Relaxed structures from a DFT study of Cl on S's site next to Mo on W's site in WS2 (P63/mmc); 2H polytype, at the measured lattice

They can include metastable forms, forms that only their symmetry keeps from distorting, and reference structures, such as a clean host or a free molecule. Many lattices were held, and may come from another functional. Learned potentials proposed many of the starting structures, and made any amorphous part.

A supercell with the defect (1 Cl, 1 Mo, 79 S and 39 W atoms, charge +1), relaxed in r2SCAN:
120
Lattice="6.306 -10.9223 0 3.153 0 12.323 -11.0355 -8.1917 0" pbc="T T T"
S -3.154 -18.204 1.514
S -4.73 -15.473 1.514
S -1.577 -15.474 1.514
S -6.307 -12.743 1.514
S -3.154 -12.743 1.514
S -0.001 -12.743 1.514
S 3.152 -12.744 1.517
S -7.883 -10.012 1.514
S -4.731 -10.013 1.514
S -1.578 -10.012 1.514
S 1.575 -10.012 1.515
S 4.729 -10.012 1.517
S -6.307 -7.282 1.514
S -3.154 -7.282 1.514
S -0.001 -7.282 1.514
S 3.152 -7.282 1.514
S -4.73 -4.552 1.514
S -1.578 -4.552 1.515
S 1.575 -4.551 1.515
S -0.001 -1.821 1.517
W -4.729 -17.293 3.081
W -1.577 -17.294 3.081
W -6.307 -14.563 3.081
W -3.153 -14.563 3.081
W 0 -14.563 3.08
W -7.883 -11.832 3.081
W -4.73 -11.833 3.08
W -1.577 -11.833 3.08
W 1.575 -11.832 3.081
W 4.729 -11.833 3.084
W -9.459 -9.101 3.081
W -6.306 -9.102 3.081
W -3.153 -9.102 3.08
W -0.001 -9.102 3.08
W 3.152 -9.102 3.081
W -4.73 -6.372 3.08
W -1.577 -6.372 3.08
W 1.576 -6.372 3.081
W -3.154 -3.642 3.082
W -0.001 -3.642 3.082
S -3.153 -18.204 4.648
S -4.73 -15.473 4.647
S -1.576 -15.473 4.647
S -6.306 -12.743 4.647
S -3.153 -12.743 4.647
S -0.001 -12.743 4.647
S 3.152 -12.743 4.648
S -7.883 -10.012 4.647
S -4.73 -10.012 4.647
S -1.577 -10.012 4.647
S 1.575 -10.012 4.648
S 4.729 -10.011 4.648
S -6.306 -7.282 4.647
S -3.154 -7.282 4.647
S -0.001 -7.282 4.647
S 3.152 -7.281 4.647
S -4.73 -4.552 4.647
S -1.577 -4.552 4.648
S 1.576 -4.551 4.647
S 0.001 -1.821 4.648
S -1.583 -17.291 7.679
S -3.146 -14.566 7.676
S 0.005 -14.563 7.672
S 3.156 -14.564 7.673
S -4.721 -11.833 7.674
S -1.57 -11.833 7.671
S 1.585 -11.833 7.671
S 4.742 -11.843 7.674
S -6.307 -9.113 7.675
S -3.149 -9.105 7.671
S 0.008 -9.101 7.669
S 3.166 -9.103 7.673
S 6.325 -9.1 7.679
S -4.731 -6.375 7.674
S -1.574 -6.372 7.671
S 1.583 -6.366 7.672
S 4.738 -6.37 7.673
S -0.003 -3.635 7.673
S 3.167 -3.635 7.673
S 1.582 -0.913 7.717
W -1.566 -15.472 9.246
W 1.58 -15.474 9.24
W -3.145 -12.743 9.241
W 0.007 -12.741 9.238
W 3.157 -12.744 9.243
W -4.722 -10.013 9.244
W -1.569 -10.012 9.237
W 1.584 -10.013 9.237
W 4.747 -10.012 9.241
W -6.312 -7.283 9.242
W -3.15 -7.285 9.238
W 0.005 -7.281 9.237
W 3.161 -7.279 9.238
W 6.31 -7.28 9.245
W -1.576 -4.555 9.242
W 4.74 -4.552 9.244
W 1.582 -4.543 9.24
W -0.012 -1.836 9.244
W 3.177 -1.836 9.244
Mo 7.889 -9.992 9.255
S -1.562 -17.28 10.813
S -3.145 -14.56 10.81
S 0.01 -14.557 10.808
S 3.154 -14.566 10.809
S -4.718 -11.834 10.811
S -1.568 -11.83 10.806
S 1.581 -11.83 10.806
S 4.729 -11.833 10.81
S -6.293 -9.103 10.811
S -3.143 -9.103 10.806
S 0.009 -9.101 10.804
S 3.162 -9.102 10.803
S 6.305 -9.089 10.813
S -4.727 -6.374 10.805
S -1.573 -6.377 10.805
S 1.582 -6.37 10.804
S 4.733 -6.371 10.809
S -0.001 -3.654 10.811
S 3.165 -3.652 10.812
Cl 1.583 -0.92 10.883
